Computed values

Task: estimate the HSE result for Sn on Se's site in rhombohedral Bi2Se3 [R-3m] (on the 6c site with 3 Bi neighbours at a mean 2.85 Å) (remark: this charge state isn't settled).
Answer: distance from the Sn atom to its nearest neighbour, Bi (charge -2) 3.02 Å and displacement of the Sn atom from the lattice site (charge -2) 0.63 Å